Q: What does r2SCAN+rVV10 give for Bi2TeSI2 in Pm, No. 6?
A: The electron effective mass m* (in-plane) is 0.24 m₀, the electron density-of-states effective mass is 0.41 m₀, the effective density of states in the conduction band at 300 K is 6.6e+18 cm⁻³, the energy of the next conduction band above the lowest one is 0.54 eV, the hole mass is 1.5 m₀ and the hole effective mass parallel to the layers is 1.2 m₀.

Task: estimate the r2SCAN+rVV10 result for LiBr·H2O in Pmma, No. 51.
Answer: electron effective mass m* (in-plane) 0.45 m₀, electron density-of-states effective mass 0.40 m₀, effective density of states in the conduction band at 300 K 6.4e+18 cm⁻³, energy of the next conduction band above the lowest one 0.60 eV, hole mass 1.7 m₀ and hole effective mass parallel to the layers 1.9 m₀

Q: What does r2SCAN+rVV10 give for HgSb2S4 in C2/m, No. 12?
A: The electron effective mass m* (in-plane) is 0.44 m₀, the electron density-of-states effective mass is 0.41 m₀, the effective density of states in the conduction band at 300 K is 6.6e+18 cm⁻³, the energy of the next conduction band above the lowest one is 0.46 eV, the hole mass is 1.2 m₀ and the hole effective mass parallel to the layers is 1.2 m₀.

Q: What does r2SCAN+rVV10 give for BiGd3O4Br4 in Amm2, No. 38?
A: The electron effective mass m* (in-plane) is 7.0 m₀, the electron density-of-states effective mass is 7.9 m₀, the effective density of states in the conduction band at 300 K is 5.6e+20 cm⁻³, the energy separation to the next conduction band of the same spin is 0.01 eV, the hole mass is 2.9 m₀ and the hole effective mass parallel to the layers is 2.1 m₀.